| compound | system | theory | remark | result |
|---|---|---|---|---|
| clean amorphous InGaZnO4 | surface Zn atom (bonded to 3 O, and to N of the adsorbate; 1.6 Å below the adsorbate-free surface's top heavy atom) beside intact adsorbed pyridine, surface coverage 0.86 nm⁻² | HSE06 ΔSCF on r2SCAN+rVV10 geometries | its lab check passed, but had no case like this; one small patch, and a learned potential made the glass | core-level Zn 2p3/2 binding-energy shift (relative to the substrate's own line) 0.18 eV |
| hydroxylated wz-ZnO(0001) (5.6 μ-OH nm⁻²) | surface Zn atom (bonded to 3 O, and to O of the adsorbate; 1.2 Å below the adsorbate-free surface's top heavy atom) beside the adsorbed product of the step O-ZnEt* + H2O → O-Zn(OH)* + C2H6 (earlier: ZnEt2 binds at O-H and loses Et as C2H6), surface coverage 0.92 nm⁻² | r2SCAN ΔSCF on r2SCAN+rVV10 geometries | its lab check passed, but had no case like this; the slab has an unscreened polarization field; the slab's own field lowers the top's lines by roughly 0.2 eV against the substrate's; the product may have lower forms | core-level Zn 2p3/2 binding-energy shift (relative to the substrate's own line) 0.15 eV; initial-state part of the Zn 2p3/2 shift (relative to the substrate's own line) -0.16 eV |